Calculated properties

| Crystal | Space group | Case | Functional | Remark | non-radiative electron-capture barrier by Marcus theory, starting from charge state +2 [eV] |
|---|---|---|---|---|---|
| 4H-SiC | P6<sub>3</sub>mc, hexagonal | Si-O pair (Si<sub>C</sub>–O<sub>i</sub>), on the hexagonal site of C, net spin 0 μB at charge +2 and 1 μB at charge +1, in a metastable form at charge +1 | DD-r2SCAN | one charge is never the lowest (negative U); other motions may carry the capture; such barriers missed their lab check, and real ones can be far lower | 0.09 |